H/Si(110) at a coverage of one H on every top-layer Si atom, etch step H2O2(g) → H2O (near the surface, with no covalent bond to it) + O (on the site's own Si and its neighbour Si), with the surface's Si-Si (the named bond) parted (the first reaction of H2O2 near the Si-Si chain bond of (*Si)(*SiH)2SiF), 1.25 nm² cell / transition-state theory on HSE06-D3(BJ)//r2SCAN+rVV10 (remark: r2SCAN+rVV10 missed its lab check on barriers; another bond may react more easily) / log10 reaction rate (s⁻¹ per free site, from gas, 1 Torr, 25 °C): -11.7 / log10 reaction rate (s⁻¹ per free site, from gas, 1 Torr, 250 °C): -5.7 / log10 reaction rate (s⁻¹ per free site, from gas, 1 Torr, 600 °C): -2.3 / log10 of the forward rate constant (s⁻¹) at 25 °C, starting from the adsorbed reactant: -4.8 / log10 of the forward rate constant (s⁻¹) at 250 °C, starting from the adsorbed reactant: 2.4
bare Ge(111), with adatoms and rest atoms (2×2), etch step CF3I(g) → CF3 (on 1 Ge) + I (on 1 Ge) (CF3I breaking its C-I bond), 1.66 nm² cell / transition-state theory on RPBE//r2SCAN+rVV10 (remark: not checked against measurements) / log10 reaction rate (s⁻¹ per free site, from gas, 1 Torr, 25 °C): -10.1 / log10 reaction rate (s⁻¹ per free site, from gas, 1 Torr, 250 °C): -5.2 / log10 reaction rate (s⁻¹ per free site, from gas, 1 Torr, 600 °C): -2.3